Calculated properties

We ran HSE06 on a (100)-oriented SnSc₂O₂ surface (space group #139) (d_slab = 7.1 Å) (remark: doubtful: it includes the strain energy of another functional's geometry) and found that its surface energy per unit area is 0.80 J/m^2.